| Crystal | System | Functional | Remark | Isotropic component of the germanium-73 hyperfine tensor [MHz] | Anisotropic ⁷³Ge hyperfine coupling constant b (A∥ = a + 2b) [MHz] |
|---|---|---|---|---|---|
| germanium-I | manganese in an interstitial position, at the measured lattice, charge +1, spin 2, about C3v symmetry, nucleus: Ge with 4 Ge at 2.43 to 2.51 Å and 1 Mn at 2.59 Å, 2.59 Å from the atom with the most spin, mean of 3 alike | DD-PBE0 on HSE06 geometries | the isotropic part lacks core polarization | 1.17 | 0.53 |